1. missing oxygen atom with 2 added fluorine atoms near the interface of o-HfO2(100) on a-SiO2, in orthorhombic HfO2, 0.7 Å from interface 1: TASK (remark: one site in one model; includes a wider rearrangement of the stack; the same calculation in HSE06 missed its lab check) trap energy above the o-HfO2 valence band maximum, +1/0 transition 1.17 eV, trap energy above the o-HfO2 valence band maximum, 0/-2 transition 5.78 eV